First-principles data

Au1 Co2 Zr2 (100) [P4/mbm, no. 127], 3.4 Å film; PBEsol+SOC; density of states within about 0.2 eV of the Fermi energy 1.083 states/eV per atom; highest spin moment of any atom 0.725 Bohr magnetons; highest atom-resolved orbital moment m$_L$ in absolute value 0.057 Bohr magnetons
S3 Se2 Te3 Zn8 [Pm, no. 6], Sb incorporated on the Se sublattice (site 2 of 2), 1 in 4; r²SCAN; a-axis lattice constant 6.981 Å; cell length b 4.083 Å; lattice parameter c 13.60 Å; average distance from the dopant site to its 4 nearest neighbors 2.581 Å; lattice volume change on a per-atom basis 1.215 %
Si7 Sn5 [Pmm2, no. 25], As incorporated on the Si sublattice (site 3 of 7), 1 in 14; HSE06; calculated HOMO-LUMO gap 0.000 eV
Mo7 Nb1 [P4/mmm, no. 123], Ti incorporated on the Mo sublattice (site 1 of 4), 1 in 28; r²SCAN; a-axis lattice constant 4.477 Å; lattice parameter c 6.334 Å; average distance from the dopant site to its 8 nearest neighbors 2.749 Å; lattice volume change on a per-atom basis -0.064 %
PbFCl-type NdSF; HSE06; net spin moment 1.00 μ_B/atom
Nb5Ge2Sb [Fmmm], As substituting for Sb, 1 in 4; TM; density of states within about 0.4 eV of the Fermi energy 0.567 states/eV per atom
Au1 Bi1 Sn2 (11$\bar{2}$0) [R3m, no. 160], 6.4 Å film; GGA-PBEsol; specific surface energy 0.49 J/m2
Ca2Mg3Pd [R-3m], Zn substituting for Mg, 8.33% Zn; HSE12; density of states within about 0.4 eV of the Fermi energy 0.428 states/eV per atom